[PET-MAD-S 1.6 (machine-learned potential)] Ag2InSn in P3m1, ε_biax = +0.8% in the (0001) plane: V/N = 21.9 Å3/atom
[r²SCAN+rVV10] Cr3RuCN3 in P3m1: enthalpy of formation = -0.21 eV/atom
[DFT (PBEsol)] CaReSbBi in I4/mmm: V/N = 23.8 Å3/atom
[DFT (r2SCAN)] NaNbO3 in R3m, ε_biax = +2.4% in the (0001) plane (remark: doubtful): average nearest-neighbor distance = 2.022 Å, smallest first-neighbour distance of oxygen = 1.890 Å, longest O–neighbour distance in the first coordination sphere = 2.126 Å, strain perpendicular to the (0001) plane = -1.996 %
[DFT-LDA] Ca3SeTe2 in P-6m2: calculated min. direct gap = 2.356 eV
[DFT (PBEsol)] In6As5N in P31m, ε_biax = -2.4% in the (0001) plane: strain energy E_s = 12.69 meV per atom, mean in-plane stress σ_∥ (positive = tensile) = -3.343 GPa
[DFT (PBE)] Ta2NbWSe8 in P2/m: DOS within ~0.4 eV of E_F = 0.632 states/eV per atom
[DFT (PBEsol)] rutile HfO2 in P42/mnm, +2.4% uniaxial strain along [100]: lowest q = 0 optical phonon frequency ν_opt (minus sign if imaginary) = 96.74 1/cm, mean clamped-ion dielectric constant = 4.722; vs experiment: unstrained HfO2 (phase not stated): electronic permittivity = 4 (refractive index squared)